Computed values

y-Y2Si2O7 was studied in r²SCAN, where its highest longitudinal-optic (LO) polar mode frequency equals 1114 cm^-1. BaBi2O6 (Fddd) was studied in r²SCAN, where its highest longitudinal-optic (LO) polar mode frequency equals 578 cm^-1. Within r2SCAN+U and HSE06, CaNi4O8 (R-3m) is found to have a highest longitudinal-optic (LO) polar mode frequency of 677 cm^-1. Within r²SCAN, AgCuIn2S4 (I-42m) is found to have a highest longitudinal-optic (LO) polar mode frequency of 325 cm^-1. Within r²SCAN, SrNbF7 (P21/m) is found to have a highest longitudinal-optic (LO) polar mode frequency of 686 cm^-1. Within r²SCAN, MgTiRhAl (F-43m) is found to have a highest longitudinal-optic (LO) polar mode frequency of 369 cm^-1. Within r²SCAN, chalcopyrite AgGaSe2 is found to have a highest longitudinal-optic (LO) polar mode frequency of 263 cm^-1. SrCl2·2H2O (C2/c) was studied in r2SCAN and r2SCAN+rVV10, where its highest longitudinal-optic (LO) polar mode frequency equals 3602 cm^-1. AgScHfS4 (Imma) was studied in r²SCAN, where its highest longitudinal-optic (LO) polar mode frequency equals 365 cm^-1. Within r2SCAN+U and HSE06, ZrVSi2O7 (C2) is found to have a highest longitudinal-optic (LO) polar mode frequency of 1248 cm^-1. AgAlCr4Se8 (F-43m) was studied in r2SCAN and HSE06, where its highest longitudinal-optic (LO) polar mode frequency equals 336 cm^-1. Within r2SCAN and PBEsol+U, Cu2FeGeS4 (I-42m) is found to have a highest longitudinal-optic (LO) polar mode frequency of 370 cm^-1. Within r2SCAN and r2SCAN+rVV10, LaYTe3 (Cmcm) is found to have a highest longitudinal-optic (LO) polar mode frequency of 210 cm^-1. CuMoO3F2 (P2_1/m) was studied in r2SCAN and HSE06, where its highest longitudinal-optic (LO) polar mode frequency equals 1020 cm^-1. Within r2SCAN+U and HSE06, MgCoFe4O8 (R3m) is found to have a highest longitudinal-optic (LO) polar mode frequency of 683 cm^-1. Within r²SCAN, NaSm3GeS7 (P6_3) is found to have a highest longitudinal-optic (LO) polar mode frequency of 438 cm^-1. Within r²SCAN, NASICON-type AgZr2(PO4)3 is found to have a highest longitudinal-optic (LO) polar mode frequency of 1240 cm^-1. Within r²SCAN, MgGaF5 (C2221) is found to have a highest longitudinal-optic (LO) polar mode frequency of 664 cm^-1. MgZnSe2 (P-4m2) was studied in r2SCAN and r2SCAN+rVV10, where its highest longitudinal-optic (LO) polar mode frequency equals 351 cm^-1. SrLaFeSnO6 (Pc) was studied in r2SCAN+U and HSE06, where its highest longitudinal-optic (LO) polar mode frequency equals 705 cm^-1. NbO(PO4) (P4/n) was studied in r²SCAN, where its highest longitudinal-optic (LO) polar mode frequency equals 1227 cm^-1. FeIn2SbO7 (Imma) was studied in r2SCAN+U and HSE06, where its highest longitudinal-optic (LO) polar mode frequency equals 864 cm^-1. NaBO2 (R-3c) was studied in r²SCAN, where its highest longitudinal-optic (LO) polar mode frequency equals 1561 cm^-1. AgAlSi2O6 (C2/c) was studied in r²SCAN, where its highest longitudinal-optic (LO) polar mode frequency equals 1198 cm^-1.